ωB97X-D3(BJ) gives gaseous Sn(OMe)⁻ (triplet, anion of: methoxotin) a ZPVE of 1.086 eV, a harmonic wavenumber of the lowest-frequency vibration of 92 cm-1 and a highest harmonic frequency of 2964 cm-1.